Simulation summary

transition-state theory on ωB97M-V//r²SCAN+rVV10 predicts that the reaction C6H6O3P* + H* → PhPO3H2 at a full inhibitor layer of phenylphosphonic acid (bound by PhPO3H2 + OH* → PC6H6O3* + H2O; 3.4 per nm²) on amorphous SiO2 with 4.1 OH per nm² (1.45 nm² cell) (remark: r2SCAN+rVV10 missed its lab check on layers' densities and losses; one patch of a glass that a learned potential made; the slab has a lower form) has an Arrhenius activation energy for product desorption into the gas phase at 250 °C of 1.44 eV and a log10[k_des(product) (s⁻¹)] at 250 °C of 5.4.